t-phase Hf0.5Zr0.5O2 (P42/nmc) with 6.25% Sc (cation-site basis) and 1.56% compensating O vacancies (O-site basis) (on a (111) polar-phase template at -2% epitaxial strain, in its own energetically favored orientation, one Hf15Zr15Sc2O63 quasirandom configuration) was studied in DFT (r2SCAN) (remark: not checked against measurements; the tetragonal cell is distorted, and is tetragonal only on average), where its mean optical permittivity equals 4.77. polar orthorhombic (Pca21) HfO2 with Fe on 6.25% of the cation sites and compensating vacancies on 1.56% of the O sites (relaxed lattice parameters and positions (zero stress), one Hf30Fe2O63 SQS, no configurational averaging) was studied in r2SCAN+rVV10 (remark: not checked against measurements), where its mean optical permittivity equals 4.83. Within DFT (PBEsol), polar orthorhombic (Pca21) HfO2 with Dy on 12.5% of the cation sites and compensating vacancies on 3.12% of the O sites (relaxed lattice parameters and positions (zero stress), one Hf28Dy4O62 SQS, no configurational averaging) (remark: not checked against measurements) is found to have a mean optical permittivity of 4.99. tetragonal HfO2 (P42/nmc) whose O sites are 1.56% vacant, uncompensated (epitaxially constrained to the polar phase's +2% biaxially strained (111) plane, in its own most stable orientation, Hf32O63 cell) was studied in DFT (PBEsol) (remark: not checked against measurements; the tetragonal cell is distorted, and is tetragonal only on average), where its mean optical permittivity equals 5.26. monoclinic (P21/c) HfO2 with Ca on 3.12% of the cation sites and Nb on 6.25% of the cation sites (stress-free, one quasi-random Hf29Nb2CaO64 cell) was studied in DFT (PBEsol) (remark: not checked against measurements), where its mean optical permittivity equals 5.06. dual cation-doped m-ZrO2 (P21/c) with Y on 6.25% and Sc on 6.25% of cation sites and charge-compensating vacancies on 3.12% of O sites (relaxed lattice parameters and positions (zero stress), one Zr28Y2Sc2O62 SQS, no configurational averaging) was studied in r2SCAN+rVV10 (remark: not checked against measurements), where its mean optical permittivity equals 4.72. Within DFT (PBEsol), W-doped monoclinic HfO2 (P21/c) with 12.5% of cation sites doped and charge-compensating cation vacancies on 6.25% of cation sites (relaxed lattice parameters and positions (zero stress), one Hf26W4O64 SQS, no configurational averaging) (remark: not checked against measurements) is found to have a mean optical permittivity of 5.12. Within hybrid DFT (HSE06), tetragonal (P42/nmc) ZrO2 with Er on 18.8% of the cation sites and compensating vacancies on 4.69% of the O sites (stress-free, one quasi-random Zr26Er6O61 cell) (remark: not checked against measurements; the tetragonal cell is distorted, and is tetragonal only on average; nearer to cubic than to tetragonal) is found to have a mean optical permittivity of 4.52.